Simulation summary

Compound & Space group & Case & Functional & Remark & Result \\
\hline
cubic MgNbIrNi & F$\bar{4}$3m & - & SevenNet-l3i5 (machine-learned potential) & - & lowest optical phonon at the zone centre (negative if imaginary) -76.61 cm⁻¹ \\
monoclinic Hf$_3$S$_4$Te$_2$ & C2/m & (100) in-plane biaxial strain of +2% & rVV10 & - & lowest optical phonon at the zone centre (negative if imaginary) 45.41 cm⁻¹ \\
triclinic Pt$_2$Te$_2$Cl$_3$F & P1 & - & rVV10 & - & mean electron effective mass 0.51 electron masses \\
rhombohedral Mg$_2$Hg$_3$S$_5$ & R$\bar{3}$m & - & r²SCAN & without LO-TO splitting & highest zone-center phonon frequency 343 cm⁻¹ \\